Calculated properties

When Na_Sr in tetragonal SrCuO2 (1/8 substitution) is calculated with r²SCAN (remark: doubtful), the ΔE_sub is 3.85 eV.

We ran r²SCAN on trigonal Ta5Al3C (P-31m, no. 162) and found that its density of states N(E) averaged over approximately EF ± 0.4 eV is 0.374 states/eV per atom.

When the (110) surface plane of orthorhombic Mg8Au3Sn2 (Cmmm, no. 65) (d_slab = 7.6 Å) is calculated with GGA-PBEsol, the density of states N(E) averaged over approximately EF ± 0.2 eV is 0.491 states/eV per atom.

When the (110) surface plane of tetragonal ScPdAg (I4mm, no. 107) (d_slab = 9.7 Å) is calculated with r2SCAN+rVV10, the E_vac − EF is 3.95 eV.